Simulation summary

* the reaction CCHCHCCHC* → CCHCHC* + CHC* on Rh(111) precovered with 3.0 I per nm², 1.01 nm² cell: RPBE//rev-vdW-DF2 (remark: not checked against measurements) ΔrE for separately adsorbed species 0.26 eV